crystal  space group  case  observed  method  remark  result
BaGe7N10  Pc  -  -  r2SCAN meta-GGA  -  bulk modulus 126 GPa
tetragonal Sc<sub>5</sub>Sb<sub>4</sub>S  I4/m  -  -  r2SCAN meta-GGA  -  density 5.17 g/cm³; energy above competing phases 40 meV/atom; cohesive energy 4.61 eV/atom; states at Fermi level 0.26 per eV per atom
cubic BaPdO<sub>3</sub>  Pm-3m  -  -  r2SCAN meta-GGA  the magnetic order is undecided  largest atomic moment 0.23 μB; magnetisation 0.10 T; size of the spin polarisation at Fermi level 43 %; lead of parallel spins over the best other order 4 meV per magnetic atom
CuHf6N4  Cmcm  (130) surface  -  r2SCAN meta-GGA  -  surface energy 1.80 J/m2
paraelectric strontium bismuth tantalate  I4/mmm  -  SrBi2Ta2O9 (orthorhombic layered perovskite, Cmc21): density 8.785 g/cm³ (theoretical density from lattice constants)  r2SCAN meta-GGA  -  density 8.92 g/cm³; energy above competing phases 21 meV/atom; cohesive energy 5.97 eV/atom
orthorhombic Co<sub>2</sub>NiGe<sub>2</sub>  Pmma  (001) surface, NSP calculation  -  DFT (PBEsol)  -  surface energy 2.03 J/m2
orthorhombic VIr  -  -  -  r2SCAN meta-GGA  -  formation energy -0.61 eV/atom
B2 ScCu  Pm-3m  -  -  r2SCAN+rVV10  -  formation energy -0.26 eV/atom
monoclinic NaSn<sub>3</sub>Se<sub>6</sub>  C2/m  -  -  r2SCAN meta-GGA  -  formation energy -0.57 eV/atom
triclinic Zn<sub>8</sub>Fe<sub>4</sub>(NO<sub>4</sub>)(PO<sub>4</sub>)<sub>7</sub>  P1  -  -  r2SCAN+U  -  formation energy -2.00 eV/atom
Ta2Co21B6  Fm-3m  -  -  r2SCAN meta-GGA  -  shear modulus 111 GPa; Young's modulus 288 GPa
orthorhombic Pb<sub>7</sub>CdZr<sub>4</sub>Ti<sub>4</sub>O<sub>24</sub>  Fmm2  -  -  r2SCANh  -  net magnetic moment 0.00 μB/atom
tetragonal Ca<sub>5</sub>Zn<sub>3</sub>  I4/mcm  (001) surface, slab: large  -  RPBE  -  adsorption energy of OH by RPBE -2.00 eV
orthorhombic Sc<sub>3</sub>PN  Cmcm  (023) surface  -  r2SCAN+rVV10  -  surface energy 1.69 J/m2
LaCo8Si5  I4/mcm  -  -  r2SCAN meta-GGA  -  computed band gap 0.00 eV
AgIn3Sb2Te2  P-4m2  -  -  r2SCAN+rVV10  -  shear modulus 17 GPa; Young's modulus 46 GPa
trigonal Rb<sub>3</sub>LaSb<sub>2</sub>O<sub>6</sub>  P-3m1  -  -  HSE06 hybrid DFT  -  volume 21.7 Å³/atom
cubic HfNi<sub>4</sub>Pd  F-43m  -  -  DFT (PBEsol)  -  shear modulus 104 GPa; Young's modulus 270 GPa
tetragonal Pd<sub>5</sub>BiSe  P4/mmm  -  -  r2SCAN meta-GGA  -  volume 17.5 Å³/atom
orthorhombic praseodymium monosilicide  Pnma  (110) surface  -  r2SCAN meta-GGA  -  surface energy 1.06 J/m2
triclinic In<sub>31</sub>TcTe<sub>16</sub>S<sub>32</sub>  P1  -  -  r2SCAN+rVV10  -  volume 30.9 Å³/atom
orthorhombic Mn<sub>2</sub>Rh  Cmcm  -  -  r2SCAN+rVV10  -  formation energy -0.39 eV/atom
cubic Zr<sub>4</sub>BN<sub>3</sub>  Pm-3m  neutral Vac<sub>N</sub> center  -  r2SCAN meta-GGA  -  change of the net moment by a vacancy 0.00 μB
YCu₃AgBe  R3m  -  -  r2SCAN meta-GGA  -  volume 14.3 Å³/atom